DFT results

| Formula | Symmetry | System | Method | Magnetization M [μB/atom] | experiment |
|---|---|---|---|---|---|
| tetragonal MnAu$_{2}$(001) surface | I4/mmm, No. 139 | 17.2 Å thick film | PBEsol | 1.38 | - |
| rutile vanadium dioxide(001) surface | - | 5.6 Å thick film | PBE+U | 0.33 | - |
| orthorhombic Fe$_{2}$Ni | Cmme, No. 67 | - | PBEsol | 1.77 | - |
| tetragonal chromium niobate(100) surface | I$\bar{4}$m2, No. 119 | 7.7 Å thick film | AM05 | 0.50 | - |
| BiCrO3 | R32 | - | PBEsol | 0.60 | BiCrO3 (C2/c): saturation moment per atom = 0.01 μB (in a saturating field, approximate weak net moment of antiferromagnet, below 120 K) |
| 1T-chromium ditelluride | P$\bar{3}$m1, No. 164 | 2D sheet, 2-layer-thick film | rev-vdW-DF2 | 0.82 | - |
| Cu3Au-type MnPt$_{3}$(111) surface | - | 9.1 Å thick film | LDA (VWN) | 1.08 | - |
| monoclinic FePtPd$_{2}$Ni$_{2}$(100) surface | C2, No. 5 | 4.3 Å thick film | r2SCAN | 0.97 | - |